Computed values

PBEsol run on W3Mo in Pm-3n finished: mass per unit volume = 16.98 g/cm^3, average nearest-neighbor distance = 2.585 angstrom, lattice parameter a = 5.021 angstrom, ⟨d⟩ from the Mo site to its 12 NNs = 2.807 angstrom
LDA run on LaAlO₃ (LAO) in P3m1, #156 finished: mass per unit volume = 5.634 g/cm^3, average nearest-neighbor distance = 2.042 angstrom, lattice parameter a = 3.510 angstrom, lattice parameter c = 5.908 angstrom, ⟨d⟩ from the Al site to its 4 NNs = 1.963 angstrom; vs experimental value: LaAlO3 (rhombohedral perovskite, R-3c): density 6.51 g/cm³
PBE run on Al₂YBN₄ in P3m1, #156 finished: mass per unit volume = 3.882 g/cm^3, average nearest-neighbor distance = 1.822 angstrom, lattice parameter a = 3.156 angstrom, lattice parameter c = 10.40 angstrom, ⟨d⟩ from the Y site to its 4 NNs = 2.157 angstrom
PBEsol run on La₃Mg in Pm3̄m, #221 finished: mass per unit volume = 5.779 g/cm^3, average nearest-neighbor distance = 3.552 angstrom, lattice parameter a = 5.023 angstrom, ⟨d⟩ from the La site to its 12 NNs = 3.552 angstrom
PBEsol run on cubic zinc sulphide, biaxially strained by -1.5% in the (001) plane finished: mass per unit volume = 4.264 g/cm^3, average nearest-neighbor distance = 2.310 angstrom, shortest S–X distance (X in the first shell) = 2.310 angstrom, distance from sulfur to the furthest atom in its first coordination sphere = 2.310 angstrom, strain component in the direction normal to (001) = 1.843 %; vs experimental value: unstrained ZnS (α, cubic, F-43m): density 4.09 g/cm³ (293 K)
r2SCAN run on TaNb₃O₈ in Cmmm, #65 finished: mass per unit volume = 6.886 g/cm^3, average nearest-neighbor distance = 1.996 angstrom, lattice parameter a = 6.864 angstrom, cell parameter along the b axis = 6.972 angstrom, lattice parameter c = 5.923 angstrom, ⟨d⟩ from the Ta site to its 6 NNs = 2.014 angstrom
PBEsol run on Ba2Ag2CTe in P-6m2 finished: mass per unit volume = 6.604 g/cm^3, average nearest-neighbor distance = 2.788 angstrom, lattice parameter a = 4.494 angstrom, lattice parameter c = 9.055 angstrom, ⟨d⟩ from the Te site to its 3 NNs = 2.595 angstrom
PBEsol run on InPt₄La in F4̄3m, #216, biaxially strained by +1% in the (001) plane finished: mass per unit volume = 15.31 g/cm^3, average nearest-neighbor distance = 2.834 angstrom, shortest Pt–X distance (X in the first shell) = 2.680 angstrom, distance from platinum to the furthest atom in its first coordination sphere = 2.736 angstrom, strain component in the direction normal to (001) = -1.181 %
r2SCAN+rVV10 run on Ga4GeTe7 in P-3m1 finished: mass per unit volume = 6.318 g/cm^3, average nearest-neighbor distance = 2.775 angstrom, lattice parameter a = 4.029 angstrom, lattice parameter c = 23.27 angstrom, ⟨d⟩ from the Ga site to its 6 NNs = 2.866 angstrom
r2SCAN run on NbTaP₂ in P3m1, #156 finished: mass per unit volume = 8.662 g/cm^3, average nearest-neighbor distance = 2.530 angstrom, lattice parameter a = 3.386 angstrom, lattice parameter c = 19.45 angstrom, ⟨d⟩ from the P site to its 6 NNs = 2.540 angstrom
PBEsol run on Al₃Sc₂YN₆ in Cm, #8 finished: mass per unit volume = 4.532 g/cm^3, average nearest-neighbor distance = 2.085 angstrom, lattice parameter a = 16.00 angstrom, cell parameter along the b axis = 3.073 angstrom, lattice parameter c = 5.410 angstrom, conventional-cell β = 108.7 deg
PBE+D3(BJ) run on W3ZrS8 in P-6m2 finished: mass per unit volume = 6.798 g/cm^3, average nearest-neighbor distance = 2.444 angstrom, lattice parameter a = 3.238 angstrom, lattice parameter c = 24.19 angstrom, ⟨d⟩ from the Zr site to its 6 NNs = 2.503 angstrom